Simulation summary

r2SCAN+rVV10 run on MgCp2 adsorbed on a free sheet of graphene, intact molecule, surface coverage 0.77 nm^-2 finished: min. nonbonded d(H···C), H in adsorbate, C in surface = 2.84 Å